Computed values

| Compound | Space group | System | Functional | Remark | Result |
|---|---|---|---|---|---|
| SbAlO3 | R3m | - | r²SCAN | - | orientationally averaged effective hole mass (harmonic average) 1.298 mₑ; median optical excitation energy 7.370 eV |
| Hf3Si | Cmcm | - | LAK | doubtful: it includes the strain energy of another functional's geometry | heat of formation -0.2 eV/atom |
| RhSrBaH5 | Imm2 | -2.4% [100] uniaxial strain | HSE | - | cell volume per atom 15 A^3/atom |
| Mn3Ta5 | P4/mmm | - | vdW-DF-C09 | doubtful: it includes the strain energy of another functional's geometry | heat of formation -0.2 eV/atom |
| InZnCo2Ir2Hf2 | P-4m2 | - | GGA-PBEsol | doubtful: two programs disagree under PBEsol | extinction coefficient k at 193 nm 2.211 |
| L12 SnPd3 | Pm-3m | -3% biaxial strain in (001), no Poisson relaxation | TM | - | energy difference ΔE with respect to the unstrained lattice 40.36 meV/atom; average in-plane normal stress (+ tensile, − compressive) -14.21 GPa |
| InCd2SbO6 | R3 | fixed Mg2InSbO6 cell | HSE | - | calculated bandgap energy 3.3 eV |
| MgHg5SeTe5 | P3m1 | -2.25% uniaxial strain along [1-100] | LDA | - | energy difference ΔE with respect to the unstrained lattice 1.938 meV/atom; σ (uniaxial, tension positive) -0.856 GPa |
| AuAgV4S8 | Cm | at 4.5 GPa | r²SCAN | - | cell volume per atom 18 A^3/atom |
| Au4Ge | I4/m | - | r²SCAN | - | average DOS within approximately ±0.2 eV of the Fermi level 0.327 states/eV per atom |
| MnCd3Te4 | R3m | spin-polarized, FM | HSE | - | calculated bandgap energy 1.5 eV |
| Ti5Ni3 | P4/mmm | - | SevenNet-0 (machine-learned potential) | - | C44 31.12 GPa; Poisson's ratio (Voigt–Reuss–Hill average) 0.411; isotropic aggregate VP 5.471 km/s; speed of sound (shear waves, polycrystal) 2.126 km/s; θD from elastic constants 296.8 K |